First-principles data

With PBE, we obtain for AgKO3Si (C2/c) an electron effective mass of 0.43 electron masses.
With PET-OMat-S (machine-learned potential), we obtain for Ge4LaSr (P6/mmm) a formation energy of -0.55 eV per atom.
With PBEsol, we obtain for W at the Nb position in Li2NbO6Ta (R3) (substitution level 1/4) a lattice constant a of 5.197 Å, a lattice constant c of 14.16 Å, a mean distance from the doped site to its 6 nearest neighbours of 1.982 Å and a change in volume per atom of -0.344 %.
With PBE, we obtain for the (001) surface of orthorhombic NiGe (Pnma) (8.8 Å film) a work function of 4.50 eV.
Calculations on TiSn3S4Te2Se2 (Cm) with PET-OMat-S (machine-learned potential) yield a bulk modulus of 28 GPa.
Calculations on a (101) surface slab of copper(II) oxide (CuO) (ca. 8 Å thick, outermost oxygen exchanged for sulfur) with PBEsol yield a work function of 5.34 eV.
With LDA, we obtain for LaNiSi2(001) surface (Cmcm) (film thickness 6.1 Å) (remark: doubtful: it includes the strain energy of another functional's geometry) a surface energy of 1.66 J/m².
Calculations on Zr at the Hf position in Fe2Hf (Fd-3m) (with 25% zirconium) with WC yield a density of states within about 0.4 eV of the Fermi level of 0.921 states/eV per atom, a spin polarisation near the Fermi level of -10.68 %, a net spin moment of the cell of 11.83 μB and a largest spin moment on one atom of 1.725 μB.
Calculations on the (001) surface of FeSi-type RuSi (P213) (7.1 Å film) with RPBE (remark: doubtful: it includes the strain energy of another functional's geometry) yield a surface energy of 1.98 J/m².
Calculations on Al2Ga3P5(010) surface (Cm) (film thickness 3.8 Å) with HSE06@PBE yield a calculated smallest direct gap of 2.960 eV.
With rev-vdW-DF2, we obtain for Cr at the Mo position in MoTaTe4 (P-6m2) (substitution level 1/4) (remark: doubtful) a lattice constant a of 3.603 Å, a lattice constant c of 13.81 Å, a mean distance from the doped site to its 6 nearest neighbours of 2.673 Å and a change in volume per atom of -0.763 %.
Calculations on a free-standing 2D crystal of GeSb2Se2Te2 (R3m) (1-layer-thick film) with rev-vdW-DF2 (remark: doubtful) yield an ionization energy of 5.10 eV.